Within transition-state theory on optB88-vdW//r²SCAN+rVV10, the reaction Hf(NMe2)4 → Hf(NMe2)3* + NMe2* (Hf(NMe2)4 = tetrakis(dimethylamido)hafnium) at a full inhibitor layer of phenylphosphonic acid (bound by PhPO3H2 → PC6H6O3* + ½ H2; 2.0 per nm²) on clean W(110) surface (A = 1.48 nm², P = 10 Pa) (remark: not checked against measurements; from a constrained structure, not a true saddle; with estimated vibrations) is found to have a log10 of the rate constant from the adsorbed state in s⁻¹ at 250 °C of -15.5.

The reaction HfCp(NMe2)3 → Hf(NMe2)3* + C5H5* (HfCp(NMe2)3 = (cyclopentadienyl)tris(dimethylamido)hafnium) on Ru(0001), with a quarter layer of O in hcp hollows (2×2) (1.01 nm² cell, gas at 10 Pa) was studied in transition-state theory on optB88-vdW//r²SCAN+rVV10 (remark: r2SCAN+rVV10 missed its lab check on sticking probabilities; crowded by its periodic images; from a constrained structure, not a true saddle; the adsorbed molecule has a nearly broken bond; the product can fall back, so it assumes a further step that takes 1 s; with estimated vibrations), where its log10(net TOF / s⁻¹) at 150 °C, without competing reactions equals 4.1, its log10(net TOF / s⁻¹) at 250 °C, without competing reactions equals 4.1, its log10(net TOF / s⁻¹) at 350 °C, without competing reactions equals 1.7 and its log10(net TOF / s⁻¹) at 450 °C, without competing reactions equals -1.1.

Within transition-state theory on r²SCAN+rVV10, the reaction C5H9O* → C4H9* + CO* at a full inhibitor layer of pivalic acid (bound by tBuCOOH → C5H9O* + O* + ½ H2; 2.6 per nm²) on clean Mo(110) surface (cell footprint 1.54 nm²) (remark: this method missed its lab check on layers' densities and losses; the products may lie far above their lowest places; with estimated vibrations) is found to have a log kb (base 10, backward reaction, s⁻¹) at 250 °C of 11.9.

Within transition-state theory on r²SCAN+rVV10, the reaction Mo(CO)6 → Mo(CO)5* + CO* at a full inhibitor layer of 3-hexyne (bound by hexyne → C6H9* + ½ H2; 2.8 per nm²) on bare TiN(100) (1.78 nm² cell, gas at 10 Pa) (remark: not checked against measurements; from a constrained structure, not a true saddle; its electronic state is in doubt; the product can fall back, so it assumes a further step that takes 1 s; with estimated vibrations) is found to have a log10(net TOF / s⁻¹) at 150 °C, without competing reactions of -17.2, a log10(net TOF / s⁻¹) at 250 °C, without competing reactions of -16.9 and a log10(net TOF / s⁻¹) at 350 °C, without competing reactions of -16.7.

Bis(hexafluoroacetylacetonato)copper adsorbed on a full inhibitor layer of butanethiol (bound by BuSH → C4H9S* + ½ H2; 6.1 per nm²), less one molecule per cell, on bare Cu(111) (1.48 nm² cell) was studied in transition-state theory on rev-vdW-DF2//r²SCAN+rVV10 (remark: not checked against measurements; the adsorbed precursor is ionized, so this holds only at about one per cell; with estimated vibrations), where its Arrhenius E_des for intact molecular desorption at 250 °C equals 0.97 eV, its 150 °C rate constant for desorption as the intact molecule, as log10(k/s⁻¹) equals 7.2, its 250 °C rate constant for desorption as the intact molecule, as log10(k/s⁻¹) equals 9.4 and its 350 °C rate constant for desorption as the intact molecule, as log10(k/s⁻¹) equals 10.9.

Within optB88-vdW//r²SCAN+rVV10, the reaction [C8H17S]* + Hf(NMe2)4 → NMe2* + [C8H17S]Hf(NMe2)3 (Hf(NMe2)4 = tetrakis(dimethylamido)hafnium) at a full inhibitor layer of 1-octanethiol (bound by OctSH + OH* → C8H17S* + H2O; 4.2 per nm²), less one molecule per cell, on a-HfO2 (6.7 OH/nm²) (cell footprint 1.19 nm²) (remark: not checked against measurements; one patch of a glass that a learned potential made) is found to have a ΔEr for forming the adsorbed products from the non-interacting reactants of -0.37 eV.

Within ωB97M-V//r²SCAN+rVV10, tricarbonyl(trimethylenemethane)ruthenium adsorbed on a full inhibitor layer of (dimethylamino)trimethylsilane (bound by SiMe3(NMe2) → SiC3H9* + C2H6N*; 0.7 per nm²) on dried a-SiO2 with strained, exposed Si sites and 1.4 free OH/nm² (cell footprint 1.45 nm²) (remark: not checked against measurements; one patch of a glass that a learned potential made; the slab has a lower form) is found to have a molecular adsorption energy, E(surface + molecule) − E(surface) − E(molecule) of -0.80 eV.

Within transition-state theory on ωB97M-V//r²SCAN+rVV10, the reaction N-H* + Ru(C6H6)(chd) → N-Ru(chd)(C6H6·H)* (Ru(C6H6)(chd) = (benzene)(1,3-cyclohexadiene)ruthenium) on β-Si3N4(0001) with 6.0 × 10¹⁴ cm⁻² OH and 6.0 × 10¹⁴ cm⁻² NH (A = 1.50 nm², P = 10 Pa) (remark: r2SCAN+rVV10 missed its lab check on sticking probabilities; a lower path may exist; a structure isn't fully relaxed; other bonds change too; the path runs on past a lower product; the product can fall back, so it assumes a further step that takes 1 s; the saddle may be that of another motion; the slab has a lower form; with estimated vibrations) is found to have a log10(net TOF / s⁻¹) at 150 °C, without competing reactions of -44.3, a log10(net TOF / s⁻¹) at 250 °C, without competing reactions of -38.7, a log10(net TOF / s⁻¹) at 350 °C, without competing reactions of -34.9 and a log10(net TOF / s⁻¹) at 450 °C, without competing reactions of -32.1.

H2 adsorbed on wurtzite CoO(0001) with 5.7 bridging OH per nm² (a model of cobalt's native oxide), carrying the product of O-H* + Mo(NMe2)4 → O-Mo(NMe2)3* + HNMe2 (A = 1.40 nm², P = 10 Pa) was studied in transition-state theory on HSE06-D3(BJ)//r²SCAN+rVV10 (remark: not checked against measurements; the precursor's own reaction is doubtful; the reference surface relaxed to a lower form), where its log10 of the equilibrium fractional coverage by the intact molecule at 250 °C, ignoring reactions equals -7.8.

HfCl4 adsorbed on a full inhibitor layer of (dimethylamino)trimethylsilane (bound by SiMe3(NMe2) → SiMe3(NMe2)*; 0.9 per nm²) on amorphous Al2O3 slab terminated by 7.2 F per nm² (cell footprint 1.11 nm²) was studied in transition-state theory on ωB97M-V//r²SCAN+rVV10 (remark: not checked against measurements; one patch of a glass that a learned potential made; the slab has a lower form; with estimated vibrations), where its Arrhenius E_des for intact molecular desorption at 250 °C equals 1.47 eV, its 150 °C rate constant for desorption as the intact molecule, as log10(k/s⁻¹) equals 0.0, its 250 °C rate constant for desorption as the intact molecule, as log10(k/s⁻¹) equals 3.4 and its 350 °C rate constant for desorption as the intact molecule, as log10(k/s⁻¹) equals 5.7.

Within r²SCAN+rVV10, the reaction [C2H3O2]* + MoCl5 → Cl* + [C2H3O2]MoCl4 at a full inhibitor layer of acetic acid (bound by AcOH + OH* → C2H3O2* + H2O; 3.4 per nm²) on a-WO3 with 4.1 OH/nm² (W native oxide model) (cell footprint 1.46 nm²) (remark: not checked against measurements; one patch of a glass that a learned potential made) is found to have a ΔEr for forming the adsorbed products from the non-interacting reactants of -0.74 eV and a reaction energy from the separated reactants to the separated products of -0.09 eV.